r2SCAN on r2SCAN+rVV10 geometries predicts that a freestanding (111)-oriented monoclinic Hf0.5Zr0.5O2 (P21/c) thin film with a thickness of 5 cation layers (Hf and Zr in alternate planes, with 4 × (O replaced by NH) on each face per 49 Å² cell) (remark: not checked against measurements) has a surface energy γ (mean of both faces, relative to the crystal and free NH3 and H2O at 0 K) of 2.9 J/m², a ΔE vs. bulk m-phase (P21/c) and free NH3 and H2O at 0 K of 880.4 meV per cation and a reaction energy ΔE per replacement of O with NH on the pristine film, consuming NH3 and releasing H2O (negative if favourable) of 1.123 eV. r2SCAN+rVV10 predicts that an N atom (in C3H12HfN3; bonded to 2 H and Hf; one of 2 alike) of the adsorbed product of the step N-Hf(NH2)(NEtMe)2* + NH3 → N-Hf(NH2)2(NEtMe)* + HNEtMe (earlier: Hf(NEtMe)4 binds at N-H and loses NEtMe as HNEtMe, then NH3 replaces the grafted group's NEtMe with NH2, releasing HNEtMe) on β-Si3N4(0001) with 6.0 NH2 and 6.0 NH per nm² (coverage 0.67 per nm²) (remark: the product may have lower forms) has a bonded N–H distance of 1.01 Å, a bonded N–Hf distance of 2.04 Å and a z coordinate relative to the highest non-hydrogen atom of the slab without adsorbate of 3.0 Å. LAK on r2SCAN geometries predicts that a Zn atom (bonded to 4 O; 3.58 Å from the defect) at an O vacancy (charge +2; the missing O was bonded to 1 In, 1 Ga and 2 Zn; nearest metals Ga at 2.0 Å, Zn at 2.1 Å, Zn at 2.2 Å, In at 2.4 Å and Ga at 3.5 Å) in InGaZnO4 (amorphous) (remark: such values missed their lab check; a learned potential made the glass) has a ⁶⁷Zn NQCC (C_Q) of 34.1 MHz. transition-state theory on r2SCAN+rVV10 predicts that one HCl molecule in amorphous phosphosilicate with a 1:8 phosphorus-to-silicon atom ratio (represented by Si32P4O74) (at one cell's bottleneck, in a ring of 8 Si and 8 O atoms, centred 1.66 Å from the nearest atom of the undisturbed glass, closest contact H to O 1.91 Å) (remark: not checked against measurements; the glass is a bond-switching model; for the intact gas, which may also react with the glass; uncertain by an order of magnitude or more; a real film may be far more permeable) has a log10 of that cell's dilute-gas permeability in mol/(m s Pa) at 200 °C of -30.4, a log10 of that cell's dilute-gas permeability in mol/(m s Pa) at 400 °C of -25.9 and a log10 of that cell's dilute-gas permeability in mol/(m s Pa) at 900 °C of -21.2. r2SCAN+rVV10 gives the reaction O-H* + MoCp2H2 → O-MoH2(C5H5)* + CpH (MoCp2H2 = bis(cyclopentadienyl)dihydridomolybdenum) at a full inhibitor layer of bis(dimethylamino)dimethylsilane (bound by SiMe2(NMe2)2 + H* → SiC4H12N* + C2H7N; 1.8 per nm²), less one molecule per cell, on amorphous Al2O3 film surface with an areal OH density of 7.2/nm² (1.11 nm² cell) (remark: not checked against measurements; one patch of a glass that a learned potential made; the slab has a lower form) an ETS − E(separated reactants) of 0.89 eV, an activation barrier relative to the adsorbed state of 2.01 eV, a change in transition-state energy due to the inhibitor (inhibited − uninhibited, most favorable site on each) of 0.28 eV, a ΔE_rxn (separated reactants → adsorbed products) of 0.32 eV and an energy of the separated products relative to the separated reactants of 0.82 eV. RPBE//rev-vdW-DF2 predicts that the reaction SiH2F* → SiH2* + F* on Si-terminated NiSi2(111) has an energy barrier for the surface reaction from the adsorbed initial state of 0.91 eV. transition-state theory on HSE06-D3(BJ)//r2SCAN+rVV10 gives ethanol adsorbed on methylated amorphous SiO2 (a model of SiOCH), with 2.8 Si-CH3 and 1.4 OH per nm² (1.45 nm² cell) (remark: not checked against measurements; one patch of a glass that a learned potential made; the slab may have a lower form) an Arrhenius activation energy Ea,des for desorption of the intact molecule, T = 250 °C of 0.66 eV, a log10 of the rate constant for non-dissociative desorption in s⁻¹ at 150 °C of 8.6, a log10 of the rate constant for non-dissociative desorption in s⁻¹ at 250 °C of 10.1, a log10 of the rate constant for non-dissociative desorption in s⁻¹ at 350 °C of 11.1 and a log10 of the rate constant for non-dissociative desorption in s⁻¹ at 450 °C of 11.8. r2SCAN+rVV10 predicts that the etch step Cl2(g) → Cl (on 1 Mg) + Cl (on 1 O) (Cl2 breaking its Cl-Cl bond) on bare MgO(100) (1.41 nm² cell) has a scissile Cl–Cl bond length in the transition-state geometry of 2.86 Å. r2SCAN ΔSCF on r2SCAN+rVV10 geometries gives an N atom (bonded to 3 C; one of 2 alike) of intact adsorbed 1,3-dimethylimidazol-2-ylidene on bare TiN(100) surface (coverage 0.86 per nm²) (remark: not checked against measurements; the hole is probably overscreened in this small cell) a core-level N 1s binding-energy shift (relative to N bonded to 3 C in gaseous IMe, after adding the adsorbate-free surface's work function) of -1.41 eV and a final-state (screening) part of the N 1s shift (relative to N bonded to 3 C in gaseous IMe, after adding the adsorbate-free surface's work function) of -2.76 eV. r2SCAN+rVV10//rev-vdW-DF2 predicts that the β-Mo2N(001) surface reaction Mo(NH2)F4(ad) + H(ad) → Mo(NH2)F3(ad) + HF(ad) (Mo/N termination) (remark: this method puts whole depositions too far uphill; may include the slab's own magnetism) has a ΔE_rxn (species adsorbed separately) of 1.26 eV. r2SCAN+rVV10 gives the etch step HCl(g) → Cl (on 3 In) + H (on 1 O) (HCl splitting its H-Cl bond, starting over In and O) on In2O3(111) (bixbyite, fluorinated, 3.4 bridging F/nm²) (1.78 nm² cell) (remark: charges from the smooth valence density) a Bader charge summed over all atoms from the incoming gas in the adsorbed-product configuration of 0.01 e. RPBE//rev-vdW-DF2 gives the reaction Mo(CH3C(CH2)(CH3)N)* → Mo* + CH3C(CH2)(CH3)N* on Mo/Si-terminated tetragonal MoSi2(110) (remark: this method puts whole depositions too far uphill) a ΔE_rxn (species adsorbed separately) of 0.02 eV.